Calculations on a surface Al atom (bonded to 5 O, and to O of the adsorbate; 0.9 Å below the adsorbate-free surface's top heavy atom) beside the adsorbed product of the step OH* + MeSO3H → O3SMe* + H2O on hydroxylated alpha-phase Al₂O₃ (0001) with 15.3 × 10¹⁴ bridging OH groups per cm² (adsorbed at an areal density of 0.73/nm²) with r²SCAN+rVV10 (remark: the product may have lower forms) yield a shortest Al–O bond length of 1.80 Å, a longest Al-O bond distance of 1.92 Å and a surface–adsorbate Al–O bond length of 1.94 Å.